DFT results

formula	system	functional	remark	net Mo growth per cycle at 400 °C [atoms/nm²]
ALD of Mo (thermal mode, substrate Mo(111), reactant 1 Mo((CH₃)₃CN)2(N(CH₃)₂)2, reactant 2 O₂)	doses: 10 Pa for 2 s then 100 Pa for 10 s, with 5 s purges	a mean-field microkinetic model on rev-vdW-DF2 (worse than guessing on published processes)	this model missed its lab check; the model has no sink for the precursor's carbon, so any that stays limits growth; saturation is unsure, as dense layers rebuild the surface; self-limited growth	2.6